Simulation summary

Q: What does r²SCAN + spin-orbit coupling give for Fe4 Ni1 in Fmmm?
A: The magnetic anisotropy constant is 0.74 MJ/m³, the magnetic anisotropy energy is 0.053 meV per magnetic atom, the magnetic anisotropy field is 0.80 T, the magnetic hardness parameter is 0.42 and the bound on the energy product is 967 kJ/m³.

Task: estimate the r²SCAN + spin-orbit coupling result for Cr1 Rh3 in Pmmn.
Answer: magnetic anisotropy constant 0.44 MJ/m³ and magnetic anisotropy energy 0.15 meV per magnetic atom

Q: What does r²SCAN + spin-orbit coupling give for GdCrO4 in I4122?
A: The magnetic anisotropy constant is 0.16 MJ/m³ and the magnetic anisotropy energy is 0.040 meV per magnetic atom.

Task: estimate the r²SCAN + spin-orbit coupling result for Mn1 Rh1 S4 Ti1 in Cm.
Answer: magnetic anisotropy constant 0.11 MJ/m³, magnetic anisotropy energy 0.081 meV per magnetic atom, magnetic anisotropy field 0.70 T, magnetic hardness parameter 0.95 and bound on the energy product 30 kJ/m³

Q: What does r²SCAN + spin-orbit coupling give for Cr1 Ni9 Ti2 in P4/mmm?
A: The magnetic anisotropy constant is 0.063 MJ/m³ and the magnetic anisotropy energy is 0.053 meV per magnetic atom.

Task: estimate the r²SCAN + spin-orbit coupling result for Fe8 Y3 Zr1 in R3m.
Answer: magnetic anisotropy constant 0.061 MJ/m³, magnetic anisotropy energy 0.0093 meV per magnetic atom, magnetic anisotropy field 0.18 T, magnetic hardness parameter 0.33 and bound on the energy product 96 kJ/m³

Q: What does r²SCAN + spin-orbit coupling give for Mn1 Ni2 V1 in P4/mmm?
A: The magnetic anisotropy constant is -0.14 MJ/m³ and the magnetic anisotropy energy is -0.020 meV per magnetic atom.

Q: What does r²SCAN + spin-orbit coupling give for Ti4MoMn5 in P4/mmm?
A: The magnetic anisotropy constant is -0.046 MJ/m³ and the magnetic anisotropy energy is -0.013 meV per magnetic atom.

Task: estimate the r²SCAN + spin-orbit coupling result for Ge2 Si1 V5 in I4/mcm.
Answer: magnetic anisotropy constant 0.28 MJ/m³ and magnetic anisotropy energy 0.048 meV per magnetic atom

Task: estimate the r²SCAN + spin-orbit coupling result for Hf6 Mn1 Sn2 in P-62m.
Answer: magnetic anisotropy constant 0.56 MJ/m³ and magnetic anisotropy energy 0.66 meV per magnetic atom

Q: What does r²SCAN + spin-orbit coupling give for Pt3 Rh3 V2 in P-6m2?
A: The magnetic anisotropy constant is 2.04 MJ/m³ and the magnetic anisotropy energy is 1.4 meV per magnetic atom.

Task: estimate the r²SCAN + spin-orbit coupling result for Fe4 Mn1 Zr5 in P4/mmm.
Answer: magnetic anisotropy constant 0.19 MJ/m³ and magnetic anisotropy energy 0.039 meV per magnetic atom